Simulation summary

* MoBaO4(110) surface (I41/amd), terminated by 2 O, with BaMo beneath, from the bulk band edges: DFT-HSE06 ionization energy 8.5 eV